{"compound": "Li2CuGe", "space_group": "F-43m", "method": "r2SCAN+rVV10", "volume [Å3/atom]": 12.8}
{"compound": "Sc11Ga20RuO48", "space_group": "P1", "method": "DFT-r2SCAN", "volume [Å3/atom]": 10.7}